Simulation summary

| Crystal | Case | Method | Remark | Result |
|---|---|---|---|---|
| clean amorphous Al$_2$O$_3$ surface | Cl atom (bonded to Hf; Cl-Hf 2.35 Å) of intact adsorbed HfCl4, coverage = 0.90/nm2 | PBEsol ΔSCF on r2SCAN+rVV10 geometries | its lab check passed, but had no case like this; one small patch, and a learned potential made the glass; at best metastable, as a reacted form is lower | Cl 2p3/2 XPS peak position on a binding-energy scale zeroed at the adsorbate-free surface's vacuum level and calibrated with one measured line 204.13 eV |
| amorphous HfO$_2$ with 6.7 OH groups/nm² | Cl atom (in Cl2HHfO; bonded to Hf; one of 2 alike) of the adsorbed product of the step O-HfCl3* + H2O → O-HfCl2(OH)* + HCl (earlier: HfCl4 binds at O-H and loses Cl as HCl), coverage = 0.84/nm2 | PBEsol ΔSCF on r2SCAN+rVV10 geometries | its lab check passed, but had no case like this; one small patch, and a learned potential made the glass; the product may have lower forms | Cl 2p3/2 XPS peak position on a binding-energy scale zeroed at the adsorbate-free surface's vacuum level and calibrated with one measured line 203.32 eV |
| Ru(0001) (clean surface) | Cl atom (bonded to Al, and to Ru of the surface; one of 2 alike) of intact adsorbed AlCl3, coverage = 0.99/nm2 | r2SCAN ΔSCF on r2SCAN+rVV10 geometries | its lab check passed, but had no case like this; at best metastable, as a reacted form is lower | Cl 2p3/2 core-level binding energy relative to E$_F$ (calibrated against one experimental peak) 198.63 eV |
| F-terminated Si(100)-(2×1) (one F per dimer atom) | Cl atom (bonded to Si of the surface) of reacted BCl3 (split into BCl2F (with F from the slab, with no bond to the surface) and Cl (on Si)), coverage = 0.85/nm2 | HSE06 ΔSCF on r2SCAN+rVV10 geometries | its lab check passed, but had no case like this; other products may be lower | Cl 2p3/2 XPS peak position on a binding-energy scale zeroed at the adsorbate-free surface's vacuum level and calibrated with one measured line 205.20 eV |
| amorphous InGaZnO$_4$ with 6.9 OH groups/nm² | Cl atom (in ClHSi; bonded to Si; accepting an H bond from O) of the adsorbed product of the step O-H* + O-SiHCl2* → (O)2SiHCl* + HCl (earlier: SiHCl3 binds at O-H and loses Cl as HCl), coverage = 0.86/nm2 | r2SCAN ΔSCF on r2SCAN+rVV10 geometries | its lab check passed, but had no case like this; one small patch, and a learned potential made the glass; the surface is metastable, as it has a lower form; the product may have lower forms | Cl 2p3/2 XPS peak position on a binding-energy scale zeroed at the adsorbate-free surface's vacuum level and calibrated with one measured line 204.52 eV |
| amorphous SiO$_2$ with 4.1 OH groups/nm² | Cl atom (in Cl3Ta; bonded to Ta; accepting an H bond from O; Cl-Ta 2.33 Å; one of 2 alike) of the adsorbed product of the step O-H* + O-TaCl4* → (O)2TaCl3* + HCl (earlier: TaCl5 binds at O-H and loses Cl as HCl), coverage = 0.69/nm2 | HSE06 ΔSCF on r2SCAN+rVV10 geometries | its lab check passed, but had no case like this; one small patch, and a learned potential made the glass; the surface is metastable, as it has a lower form; the product may have lower forms | Cl 2p3/2 XPS peak position on a binding-energy scale zeroed at the adsorbate-free surface's vacuum level and calibrated with one measured line 205.56 eV |
| Mo(110) surface with a 1/2 ML (2×1) oxygen overlayer in threefold sites | Cl atom (bonded to 3 Mo of the surface) of reacted SiMe3Cl (split into C3H9Si (on O) and Cl (on Mo)), coverage = 0.89/nm2 | r2SCAN ΔSCF on r2SCAN+rVV10 geometries | its lab check passed, but had no case like this; other products may be lower | Cl 2p3/2 core-level binding energy relative to E$_F$ (calibrated against one experimental peak) 198.94 eV |